First-principles data

r2SCAN run on CsTa14W2Si16N40 (space group Amm2) finished: average volume per atom = 13.0 A^3/atom
r2SCAN+rVV10 run on Sn2GeI6 (space group Fddd) finished: average volume per atom = 39.7 A^3/atom